DFT results

According to HSE06, the C interstitial near the SiO2/4H-SiC(11-20) interface (0.9 Å into the amorphous SiO2 from interface 1, bonded to 1 C + 1 O at charge +2, bonded to 1 O at charge -2) (remark: one site in one model) has a net spin moment of the cell at charge +2 of 0.00 Bohr magnetons, a shortest bond length of the C atom, to O, charge state +2 of 1.141 Å and an IAO atomic charge of C for the defect in charge state +2 of 0.54 e.
At the HSE06+D3(BJ) level, an O dangling bond on an O with a single Hf neighbor near the interface of amorphous HfO2 on single-layer WSe2 (1.3 Å deep in a-HfO2, measured from interface 1) (remark: one site in one model) shows a net spin moment of the cell at charge -1 of 0.00 Bohr magnetons, a shortest bond length of the O atom, to Hf, charge state -1 of 1.785 Å and an IAO atomic charge of O for the defect in charge state -1 of -0.74 e.
According to HSE06, an O vacancy decorated with NH near the interface of amorphous SiO2 on amorphous InGaZnO4 (1.2 Å deep in a-InGaZnO4, measured from interface 2) (remark: one site in one model) has a net spin moment of the cell at charge +1 of 1 Bohr magnetons and a largest atomic Hirshfeld spin population, on N, charge state +1 of 0.79 Bohr magnetons.
According to HSE06, an adatom of O on free-standing monolayer WS2 (2H) under 4% biaxial tension (remark: such sites, shapes and spins missed their lab check) has a total spin moment, charge state 0 of 0.0 Bohr magnetons, a separation between the O atom and its closest neighbour, S, for q = 0 of 1.47 Å, a Δz of O above the outermost atomic plane (q = 0) of 1.36 Å and an O Bader charge, charge state 0 of -1.27 e.
According to HSE06, interstitial H near the interface of pseudomorphic Ge on Si(001) (2.7 Å into the Si from interface 1, bonded to 1 Ge + 1 Si at charge +1, bonded to 1 Si at charge -1) (remark: one site in one model) has a net spin moment of the cell at charge 0 of 1 Bohr magnetons, a shortest bond length of the H atom, to Si, charge state 0 of 1.626 Å, an IAO atomic charge of H for the defect in charge state 0 of -0.11 e and a largest atomic Hirshfeld spin population, on Si, charge state 0 of 0.18 Bohr magnetons.
At the HSE06 level, O vacancy close to the GaN(0001)/Al2O3 interface (Al2O3/GaN interface #2 (N-polar, (000-1)), 1.1 Å on the amorphous Al2O3 side, bonded to 3 Al) (remark: one site in one model) shows a net spin moment of the cell at charge +1 of 1 Bohr magnetons, a shortest Al···Al separation across the vacancy, charge state +1 of 3.10 Å and a largest atomic Hirshfeld spin population, on Al, charge state +1 of 0.27 Bohr magnetons.
At the HSE06 level, oxygen vacancy with incorporated nitrogen near the interface between amorphous Al2O3 and the amorphous InGaZnO4 beneath it (2.0 Å deep in a-Al2O3, measured from interface 2) (remark: one site in one model) shows a net spin moment of the cell at charge 0 of 1 Bohr magnetons, a shortest bond length of the N atom, to Al, charge state 0 of 1.851 Å, an IAO atomic charge of N for the defect in charge state 0 of -0.75 e and a largest atomic Hirshfeld spin population, on N, charge state 0 of 0.75 Bohr magnetons.
According to HSE06, an O vacancy near the interface of amorphous HfO2 on amorphous InGa3Zn2O8 (6.3 Å into the amorphous InGa3Zn2O8 from interface 2, at a site bonded to 3 Ga + 1 Zn) (remark: one site in one model) has a net spin moment of the cell at charge 0 of 0.00 Bohr magnetons and a shortest Ga–Zn separation across the vacancy, charge state 0 of 2.61 Å.
According to HSE06, V_O near the Al2O3/Si(001) interface (in amorphous Al2O3, 6.7 Å from interface 1 (Al2O3 on the top Si(001) surface), site bonded to 3 Al) (remark: one site in one model) has a net spin moment of the cell at charge +2 of 0.00 Bohr magnetons and a shortest Al···Al separation across the vacancy, charge state +2 of 4.09 Å.
At the HSE06 level, O vacancy close to the Al0.25Ga0.75N(0001)/Al2O3 interface (Al2O3/Al0.25Ga0.75N interface #2 (N-polar, (000-1)), 4.7 Å on the amorphous Al2O3 side, bonded to 3 Al) (remark: one site in one model) shows a net spin moment of the cell at charge 0 of 0.00 Bohr magnetons and a shortest Al···Al separation across the vacancy, charge state 0 of 2.85 Å.
According to HSE06, the oxygen vacancy with 2 adjacent Hf replaced by 2 La near the interface between amorphous HfO2 and amorphous In2O3 (0.0 Å deep in a-HfO2, measured from interface 1) (remark: one site in one model; the defect moves or rebonds away from this site) has a net spin moment of the cell at charge 0 of 0.00 Bohr magnetons.
According to HSE06, B on N's site beside a vacancy of N in free-standing monolayer h-BN (remark: such sites, shapes and spins missed their lab check) has a total spin moment, charge state +1 of 0.0 Bohr magnetons, a total spin moment, charge state 0 of 1 Bohr magnetons and a total spin moment, charge state -1 of 0.0 Bohr magnetons.
According to HSE06, an O vacancy with 2 Al in place of Hf and Zr beside it near the interface of orthorhombic Hf0.5Zr0.5O2(100) on amorphous SiO2 (within orthorhombic-phase Hf0.5Zr0.5O2 at a distance of 0.3 Å from interface 1) (remark: one site in one model) has a net spin moment of the cell at charge 0 of 0.00 Bohr magnetons.
According to r2SCAN+rVV10, one H2 molecule on free-standing monolayer 1H-MoS2 with one Mo vacancy (dissociated and chemisorbed) (remark: one such state, which may not be the lowest) has a total magnetic moment of 0.00 Bohr magnetons.
At the r2SCAN level, an extra Na atom in hydrogenated amorphous silicon carbide (SiC:H) with 42% H (charge +1, mean over cells) (remark: the glass is a bond-switching model) shows a net spin moment at the start of migration of 0 Bohr magnetons, a d_min(Na–X), X = any atom, migration initial state of 2.17 Å and an elastic strain energy of the glass network at the start of migration of 0.16 eV.
At the HSE06 level, an O vacancy near the SiO2/Si3N4 interface (layer: amorphous SiO2, distance from interface 2: 0.2 Å, bonded atoms: 2 Si) (remark: one site in one model; the defect moves or rebonds away from this site) shows a net spin moment of the cell at charge +2 of 0.00 Bohr magnetons and a shortest Si···Si separation across the vacancy, charge state +2 of 3.51 Å.
According to HSE06, extra O atom at an interstitial site near the amorphous Al2O3/amorphous InGa3Zn2O8 interface (1.2 Å into the amorphous Al2O3 from interface 2, bonded to 1 Ga + 1 O + 1 Zn at charge +2, bonded to 2 Al + 1 Zn at charge -2) (remark: one site in one model; its depth differs with its charge) has a net spin moment of the cell at charge +2 of 0.00 Bohr magnetons, a d(O–O), shortest bond of the O atom, q = +2 of 1.379 Å and an IAO atomic charge of O for the defect in charge state +2 of -0.49 e.
According to HSE06, extra H atom at an interstitial site near the amorphous HfO2/amorphous InGaZnO4 interface (1.3 Å from interface 1 in a-HfO2, bonded to 1 O for q = +1 and to 2 Hf for q = -1) (remark: one site in one model; its depth differs with its charge) has a net spin moment of the cell at charge -1 of 0.00 Bohr magnetons, a shortest bond length of the H atom, to Hf, charge state -1 of 1.927 Å and an IAO atomic charge of H for the defect in charge state -1 of -0.29 e.
According to r2SCAN+rVV10, one Ne atom on free-standing monolayer h-BN with a divacancy (in its physisorption well) has a total magnetic moment of 0.00 Bohr magnetons.
According to HSE06, Si adatom on free-standing monolayer 2H-WSe2 (remark: such sites, shapes and spins missed their lab check) has a total spin moment, charge state +2 of 0.0 Bohr magnetons, a separation between the Si atom and its closest neighbour, Se, for q = +2 of 2.43 Å, a Δz of Si above the outermost atomic plane (q = +2) of 1.37 Å, a Si Bader charge, charge state +2 of 1.03 e, a total spin moment, charge state +1 of 1 Bohr magnetons and a separation between the Si atom and its closest neighbour, Se, for q = +1 of 2.46 Å.
At the rev-vdW-DF2 on r2SCAN+rVV10 geometries level, unsupported single-layer h-BN containing one N monovacancy (V_N) with a single Si atom on it (the relaxed defect's two sides differ, and one is called the upper, where it lands from above) shows a total magnetic moment of 1 Bohr magnetons.
According to HSE06, intralayer interstitial Te in free-standing monolayer WTe2 (2H phase) (remark: the same atoms are lower as another defect; the spin is unsure; may be a broken-symmetry spin state; such sites, shapes and spins missed their lab check) has a total spin moment, charge state 0 of 0.0 Bohr magnetons, a total spin moment, charge state -1 of 1 Bohr magnetons and a total spin moment, charge state -2 of 0.0 Bohr magnetons.
At the HSE06 level, V_N near the Si3N4/Si(001) interface (0.5 Å deep on the Si side of interface 2, 3 Si bonds at the site) (remark: one site in one model) shows a net spin moment of the cell at charge +1 of 0.00 Bohr magnetons and a shortest Si···Si separation across the vacancy, charge state +1 of 2.36 Å.
At the HSE06 level, O-vacancy defect near the interface of an amorphous ZrO2 film on amorphous Al2O3 (0.3 Å from interface 2 in a-Al2O3, coordinated by 1 Al and 2 Zr) (remark: one site in one model; the defect moves or rebonds away from this site) shows a net spin moment of the cell at charge +2 of 0.00 Bohr magnetons and a shortest Al–Zr separation across the vacancy, charge state +2 of 3.34 Å.
According to r2SCAN, an extra Cu atom in amorphous SiOₓ with x = 1.75 (+1 charge state, average over supercells) (remark: the glass is a bond-switching model) has a total magnetisation at the diffusion saddle point of 0 Bohr magnetons, a closest-atom distance from Cu in the transition-state configuration for migration of 2.04 Å and a saddle-point strain energy of the amorphous network during migration of 0.55 eV.
According to HSE06, O-vacancy defect near the interface of an amorphous HfO2 film on amorphous InGaZn4O7 (layer: amorphous HfO2, distance from interface 1: 3.7 Å, bonded atoms: 3 Hf) (remark: one site in one model; the defect moves or rebonds away from this site) has a net spin moment of the cell at charge +2 of 0.00 Bohr magnetons and a shortest Hf···Hf separation across the vacancy, charge state +2 of 3.40 Å.
At the HSE06 level, an O vacancy near the interface of Si4O5N2 on Si(001) (0.6 Å into the amorphous Si4O5N2 from interface 1, at a site bonded to 2 Si) (remark: one site in one model) shows a net spin moment of the cell at charge -2 of 0.00 Bohr magnetons and a shortest Si···Si separation across the vacancy, charge state -2 of 4.18 Å.
At the HSE06 level, an N vacancy near the interface of Si3N4 on the polar faces of Al0.25Ga0.75N (3.7 Å into the amorphous Si3N4 from interface 2, the N face, (000-1), of Al0.25Ga0.75N against Si3N4, at a site bonded to 3 Si) (remark: one site in one model) shows a net spin moment of the cell at charge +1 of 0.00 Bohr magnetons and a shortest Si···Si separation across the vacancy, charge state +1 of 2.49 Å.
At the HSE06 level, Sb on S's site in free-standing monolayer 1T-HfS2 (remark: such sites, shapes and spins missed their lab check) shows a total spin moment, charge state 0 of 1 Bohr magnetons, a separation between the Sb atom and its closest neighbour, Hf, for q = 0 of 2.96 Å, a Sb Bader charge, charge state 0 of -0.66 e, a total spin moment, charge state -1 of 0.0 Bohr magnetons, a separation between the Sb atom and its closest neighbour, Hf, for q = -1 of 2.84 Å and a Sb Bader charge, charge state -1 of -1.01 e.
According to HSE06, a Si vacancy close to the Si(001)/SiO2 interface in model no. 3 (2.0 Å deep on the Si side of interface 2, 4 Si bonds at the site) (remark: one site in one model; the defect moves or rebonds away from this site) has a net spin moment of the cell at charge -1 of 1 Bohr magnetons, a shortest Si···Si separation across the vacancy, charge state -1 of 2.39 Å and a largest atomic Hirshfeld spin population, on Si, charge state -1 of 0.50 Bohr magnetons.
According to HSE06, an O vacancy near the interface of a HfO2 and SiO2 bilayer on Si(001), HfO2 outermost (in a-HfO2, 1.6 Å from interface 2, the first SiO2–HfO2 interface, 3-fold Hf-coordinated site) (remark: one site in one model; the defect moves or rebonds away from this site) has a net spin moment of the cell at charge 0 of 0.00 Bohr magnetons and a shortest Hf···Hf separation across the vacancy, charge state 0 of 3.82 Å.
At the HSE06 level, single S vacancy in a freestanding 1T-ZrS2 monolayer (remark: such sites, shapes and spins missed their lab check) shows a total spin moment, charge state +2 of 0.0 Bohr magnetons.